transition-state theory on r²SCAN+rVV10 run on bare Ru(0001), reaction MoO2Cl2 → MoO2Cl* + Cl* at a full inhibitor layer of pyridine (bound by pyridine → pyridine*; 2.5 per nm²), less one molecule per cell,, 1.57 nm² cell, gas at 10 Pa (remark: not checked against measurements; an upper limit; with estimated vibrations) finished: log₁₀ of the net reaction rate per surface site (s⁻¹) at 250 °C, side reactions ignored = 4.2, log₁₀ of the net reaction rate per surface site (s⁻¹) at 400 °C, side reactions ignored = 4.2, log₁₀ of the net reaction rate per surface site (s⁻¹) at 550 °C, side reactions ignored = 4.1
r²SCAN run on GaN (space group P63mc), Li on an interstitial site at the deformation-type I2 stacking fault on (0001), charge state +1 finished: lithium Bader net charge at the most energetically favourable site within the fault = 0.84 e, nearest-neighbour distance of Li at the lowest-energy site in the fault = 1.908 Å, net atomic charge of Li from Bader analysis, far from the fault = 0.85 e, nearest-neighbor distance of Li far from the fault = 1.942 Å
RPBE on rescaled r²SCAN geometries run on WC (space group P-6m2), free-standing 0.71 nm thick (0001) film, 5 atomic layers, both faces W-terminated finished: N(EF) = 0.313 states/(eV atom)
rev-vdW-DF2 run on an adatom of Ni on free-standing monolayer phosphorene (remark: not checked against measurements) finished: binding energy of the free neutral atom to the sheet (positive if bound) = 4.13 eV
optB88-vdW on rev-vdW-DF2 geometries run on clean (001) surface of monoclinic HfO2, ordered monolayer of the sulfonic acid C8H18O3S (R-SO3H → RSO3* + H*, R = octyl, H* on a surface anion) (remark: not checked against measurements; a small difference, which magnifies errors; at one density or more, includes a rearrangement of the surface) finished: ΔE_rxn per additional molecule for a coverage change from 2.53 to 3.79 nm⁻² (exothermic if negative) = -3.8 eV
HSE06 run on Si dangling bond (backed by two O and one Si) with added F near the interface of SiO2 on Si(110), z = 1.4 Å into amorphous SiO2, with z = 0 at interface 1 (remark: one site in one model; the site was built around H, so may be tight; a lower structure may be missing; not checked against measurements) finished: passivation reaction energy referenced to molecular F2 (EF at Si mid-gap, negative = exothermic) = -5.70 eV, reaction energy ΔE of defect + HF → passivated defect + 1/2 H2 (Fermi level at Si midgap, negative when exothermic) = -2.80 eV
r²SCAN run on non-crystalline Ga-Zn oxide of metal composition Ga:Zn = 1:1, O atom (neighbours Ga at 1.83 Å (which has 3 O), Ga at 1.86 Å (4 O), Zn at 2.18 Å (4 O); 2.8 Å from the defect) at an O vacancy (charge +1; the missing O was bonded to 1 Ga and 2 Zn; nearest metals Zn at 1.7 Å, Ga at 1.9 Å, Zn at 2.1 Å, Ga at 3.1 Å and Ga at 3.4 Å) (remark: a learned potential made the glass; this form is never the stable one in HSE06) finished: s-projected atomic spin population (PAW sphere) = 0.004 electrons, p contribution to the atom's net spin in its projector augmented-wave (PAW) sphere = 0.078 electrons
PBEsol ΔSCF on r²SCAN+rVV10 geometries run on clean RuAl(110) slab, C atom (bonded to 3 H and N; one of 4 alike) of intact adsorbed SiH2(NMe2)2, surface concentration Γ = 1.00 nm⁻² (remark: not checked against measurements; at best metastable, as a reacted form is lower) finished: core-level C 1s binding-energy shift (relative to C bonded to 3 H and N in gaseous SiH2(NMe2)2, after adding the adsorbate-free surface's work function) = -1.35 eV
rev-vdW-DF2//PBE0-D3(BJ) run on gas-phase reaction PhMe → cyclo[CCHCHCHCHCH] + CH3 (remark: not checked against measurements) finished: enthalpy change for the reaction at 298 K = 423.5 kJ/mol
ωB97M-V/C-PCM//B3LYP-D4 run on the aqueous cleavage of the Si-H bond of Si(GeH3)(SiH3)2-H (a cluster model of SiGe) by water, 3 further explicit waters, in pure water, associative path (remark: this method missed its lab check) finished: effective activation Gibbs energy at 25 °C (maximum rise above the lowest preceding minimum, reactants included) = 149.0 kJ/mol, log10 of the reaction rate per bond in 1/s from the Eyring equation for pure water at 25 °C = -13.3
r²SCAN run on the asymmetric 54.0° grain boundary (-2 -11 8)/(-4 -1 2) (Σ63) in CsCl-type NiAl (remark: may depend on the cell's size) finished: largest interstitial site radius, center to nearest nucleus = 1.94 Å
r²SCAN-D4/SMD//B3LYP-D4 run on B-O bond-breaking reaction in wet etching of borosilicate glass (modeled as a B(OH)2-OSi(OH)3 cluster) by aqueous HCl, microsolvated by 3 additional H2O, c(preassociated etchant) = 1 mol/L, associative path (remark: this method missed its lab check; in ωB97M-V/SMD it lies below a neighboring minimum, so is no barrier from that side) finished: free energy of the hydrogen-transfer transition state TS2 with respect to the isolated reactants at 25 °C = 75.3 kJ/mol
scalar-relativistic LDA run on an isolated pair of neutral Be and Ru atoms, lowest electronic state found, relative to the separate atoms (remark: not checked against measurements) finished: interaction energy at a separation of 0.125 Å = 8152.9 eV, interaction energy at a separation of 0.15 Å = 5894.8 eV, interaction energy at a separation of 0.2 Å = 3455.6 eV, interaction energy at a separation of 0.25 Å = 2238.0 eV, interaction energy at a separation of 0.3 Å = 1504.3 eV, interaction energy at a separation of 0.35 Å = 1030.0 eV
r²SCAN + T-matrix and Boltzmann transport run on zinc-blende GaAs (space group F-43m), Hf on Ga's site, charge +1, no free-carrier scattering, 1e20 defects/cm³ (remark: this method missed its lab check on dopants that give free carriers; the defect's scattering is probably a little low) finished: κL (300 K, defect IFC perturbation only) = 27.0 W m⁻¹ K⁻¹
harmonic transition-state theory on RPBE//rev-vdW-DF2 run on decomposition of the IrH adsorbate to Ir and H adatoms on iridium (111) finished: decadic logarithm of the forward rate coefficient in s⁻¹ at 200 °C = 8.5, decadic logarithm of the forward rate coefficient in s⁻¹ at 300 °C = 9.3, decadic logarithm of the forward rate coefficient in s⁻¹ at 400 °C = 9.9, log10 of the backward rate constant in site⁻¹ s⁻¹ at 300 °C and unit coverages = 10.6
B3LYP-D4/C-PCM run on Si(NHSiH3)2(OH)–OSiH3 molecule in water, unreacted, with the bond to be attacked shown as a dash finished: silicon–oxygen separation along the bond to the leaving group = 1.642 Å
TASK run on interstitial oxygen near the interface between amorphous HfO2 and the underlying amorphous SiO2, 0.7 Å from interface 2 in the amorphous SiO2 layer, with 1 Hf and 1 Si nearest neighbors at charge 0 versus 2 Hf and 1 Si at charge -2 (remark: one site in one model; a metastable level in HSE06; the defect moves or rebonds away from this site; its depth differs with its charge; the same calculation in HSE06 missed its lab check) finished: (0/-1) charge transition level above the a-HfO2 VBM = 1.40 eV
r²SCAN+rVV10 run on P21/c monoclinic phase of Hf0.5Zr0.5O2 with Ce dopants occupying 6.25% of cation sites, epitaxially strained to the (001) plane of the polar phase at -3% biaxial strain, in its own lowest-energy orientation, single Hf15Zr15Ce2O64 SQS (remark: not checked against measurements) finished: energy difference from the polar Pca2_1 film, E − E_film(Pca2_1) = -14.6 meV per formula unit
ωB97M-V/SMD//B3LYP-D4 run on third transition state in the aqueous cleavage of the Ti-N bond of Ti(OH)3-NHTi(OH)3 (a cluster model of the oxidised surface of a nitride of Ti) by Cl⁻, 3 further explicit waters, etchant at 1 mol/L, a path on which the metal first binds the new group; at this point: Ti-N breaks finished: Wiberg bond index of the Ti–N bond to the leaving group = 0.07, IAO charge on the central Ti atom = 1.33 e, q_IAO(leaving N) = -0.92 e
HSE06 run on m-ZrO2, germanium-on-zirconium substitution, charge -1, spin 1/2, about C1 symmetry, nucleus: O with 1 Ge at 1.84 Å and 2 Zr at 2.10 to 2.17 Å, 1.84 Å from the atom with the most spin (remark: this charge is never the stable one) finished: ¹⁷O HFC principal value Aii (lowest in magnitude) = -49.8 MHz, ¹⁷O A-tensor eigenvalue of intermediate magnitude = -50.4 MHz, principal component of A(¹⁷O) with the largest absolute value = -89.2 MHz, core-polarisation term of the isotropic ¹⁷O HFCC = 9.77 MHz
HSE06 ΔSCF on r²SCAN+rVV10 geometries run on amorphous SiO2 surface at a coverage of 4.1 OH per nm², surface O atom (bonded to Si, and to C of the adsorbate; 2.3 Å below the adsorbate-free surface's top heavy atom) beside reacted CO2 (inserted into a surface Si-O bond), surface concentration Γ = 0.69 nm⁻² (remark: its lab check passed, but had no case like this; one small patch, and a learned potential made the glass; the surface is metastable, as it has a lower form; other products may be lower) finished: EB(O 1s) (adsorbate-free surface E_vac = 0, calibrated to one experimental line) = 539.49 eV, O 1s binding energy shift relative to the substrate peak = 1.32 eV
ωB97M-V//ωB97X-D3(BJ) run on the gas-phase dissociative electron attachment e⁻ + SiMe(OEt)2 → Si(OEt)2 + CH3⁻ (remark: not checked against measurements) finished: 0 K thermochemical limit for the reaction = 1.52 eV
LC-ωPBE-D3(BJ)/SMD//B3LYP-D4 with no outer waters and a literature proton hydration energy run on aqueous half-reaction [Cu(C3H6NO2)(H2O)4]⁺ + e⁻ ⇌ [Cu(C3H6NO2)(H2O)] + 3 H2O, ligand, in any protonation state: L-alaninate (remark: the same calculation in ωB97M-V/SMD missed its lab check; the method's mean absolute error on like measurements is 0.44 V) finished: standard potential E° vs. SHE = 0.38 V
harmonic transition-state theory on optB88-vdW//rev-vdW-DF2 run on reaction MoH2Cp2* → MoHCp2* + H* on Mo(111) (remark: the same calculation in rev-vdW-DF2 missed its lab check on barriers; it probably has a faster way to split) finished: decadic logarithm of the forward rate coefficient in s⁻¹ at 200 °C = 11.9, decadic logarithm of the forward rate coefficient in s⁻¹ at 300 °C = 12.1, decadic logarithm of the forward rate coefficient in s⁻¹ at 400 °C = 12.3, log10 of the backward rate constant in site⁻¹ s⁻¹ at 300 °C and unit coverages = -2.4, base-10 logarithm of the reactive sticking coefficient at 300 °C = 0.0
ωB97M-V/C-PCM//B3LYP-D4 run on the aqueous cleavage of the Ga-P bond of GaCl2(H2O)-PH2 (a cluster model of GaP) by OH⁻, 3 further explicit waters, etchant at 1 mol/L, hydrolysis (remark: this method missed its lab check; the metal has fewer neighbors than in many solids, so may react far more easily than its film; the metal may hold too few waters; ωB97M-V's barriers on metals are below measured ones) finished: effective activation Gibbs energy at 25 °C (maximum rise above the lowest preceding minimum, reactants included) = 106.1 kJ/mol, log10 of the pseudo-first-order Eyring rate constant per bond in s⁻¹ at 25 °C and 1 mol/L etchant = -5.8
rev-vdW-DF2 run on GaCl3/TiN(100), clean surface, coverage 0.86 per nm², reacted: split into GaCl (on Ti) and 2 × Cl (on Ti), 2 Ga-Cl bonds opened (remark: the same calculation in r2SCAN+rVV10 missed its lab check; counts from the monomer, though the vapour can be largely dimers; other products may be lower) finished: adsorption energy of the reacted state relative to the gas-phase molecule (negative if exothermic) = -3.25 eV
r²SCAN run on Σ3 (111)[1-10] symmetric tilt CSL boundary in CsCl-type RhAl with Rh substituted by Ti, substitutional at the most open Rh site, one solute per 0.61 nm² (remark: not checked against measurements) finished: ΔE_seg from a substitutional site in bulk RhAl (negative = attractive) = -1.19 eV
ωB97X-D3(BJ) run on product adduct in the gas-phase ligand-exchange reaction of TaCl5 with Al(C2H5)3 to give Ta(C2H5)Cl4 and Al(C2H5)2Cl, calculated as a singlet finished: r_Al–Cl (bond formed during the reaction) = 2.28 Å, Mayer bond order (MBO) of the Al–Cl bond created during the reaction = 0.63
r²SCAN+rVV10 run on amorphous Si2N2O network, reaction Si-O + H2O → Si-OH + H-O of one molecule with one Si-O bond, local geometry of one 1.67 Å bond selected for low product-state energy: target Si linked to 2 O and 2 N, outgoing O to 2 Si with a bridging angle of 89° (remark: this method missed its lab check on reaction energies; a learned potential made the glass; other bonds change too) finished: change in Gibbs free energy on reaction at 1 bar per gaseous species and 25 °C = -0.35 eV, change in Gibbs free energy on reaction at 1 bar per gaseous species and 400 °C = 0.28 eV, change in Gibbs free energy on reaction at 1 bar per gaseous species and 900 °C = 1.07 eV
r²SCAN+rVV10//rev-vdW-DF2 run on the reaction CHOH* → COH* + H* on Si-terminated C54-TiSi2(111) (remark: the same calculation in rev-vdW-DF2 missed its lab check) finished: activation energy from the adsorbed reactant = 0.78 eV
HSE06 on r²SCAN geometries run on amorphous In-Ga-Zn-O (In:Ga:Zn = 3:1:2), In atom (bonded to 5 O at 2.09 to 2.26 Å), pristine structure from quench run 6 (remark: such values missed their lab check, which had only other elements; a learned potential made the glass) finished: ¹¹⁵In NMR quadrupolar coupling parameter C_Q = -245 MHz
LC-ωPBE run on Si dangling bond back-bonded to three Si atoms near the Al2O3/Si(001) interface, 0.5 Å into the Si from interface 2, the lower (001) face of Si against Al2O3, total charge 0, reaction: Si• + HF → Si-F + H (remark: one path at one site in one model; the released atom ends up bonded, not free; an end point may not be fully relaxed; more than one step, with one saddle converged; the path dips below its end; the products have a lower arrangement; not checked against measurements) finished: reverse barrier = 0.91 eV